First-principles data

Compound & Space group & Case & Theory & Remark & Surface formation energy [J/m2] \\
\hline
Rb₂K₂BeAs₂(112̄0) & R3̄m, No. 166 & 14.2 Å thick layer & r2SCAN+D4+SOC & doubtful: it includes the strain energy of another functional's geometry & 0.35 \\
PtAg5 & P4/mmm & (110) surface, 6.0 Å film & DFT-HSE06 & doubtful: it includes the strain energy of another functional's geometry & 1.02 \\
InGa2P2Sb & Imm2 & (010) surface, 4.1 Å film & optB88-vdW & doubtful: it includes the strain energy of another functional's geometry & 0.57 \\
CoRuP₂(0 0 1) & P2₁/m, No. 11 & 5.8 Å thick layer & DFT-HSE06 & doubtful: it includes the strain energy of another functional's geometry & 1.91 \\
LaNi₃Zn₂(1 1 0) & Cmcm, No. 63 & 12.2 Å thick layer & WC & doubtful: it includes the strain energy of another functional's geometry & 1.73 \\
In4PAs2Sb & I-42m & (100) surface, 15.4 Å film & r2SCAN+D3(BJ) & - & 1.08 \\
FeNi₆(1 0 0) & I4/mmm, No. 139 & 4.9 Å thick layer & MACE-MPA-0 (machine-learned potential) & - & 2.58 \\
BaMg2AuZn & I4mm & (100) surface, 9.0 Å film & DFT-r2SCAN & - & 0.70 \\